First-principles data

formula, case, theory, result
ZnO in the wurtzite structure, "(0001)-oriented film, 0% biaxial strain", r2SCAN+rVV10, volume per cation site 23.41 Å³; c/a ratio 1.611; mean internal parameter u 0.3795; mean in-plane stress (positive if tensile) 0.0 GPa
wurtzite AlN with 8.33% In on the cation sublattice, "(0001) film, -2% biaxial strain, Al44In4N48 SQS cell, homogeneous polarization switching via the h-BN-like structure", r2SCAN+rVV10, volume per cation site (at the transition state) 19.10 Å³; c/a ratio (at the transition state) 1.516; calculated band gap (at the transition state) 3.6 eV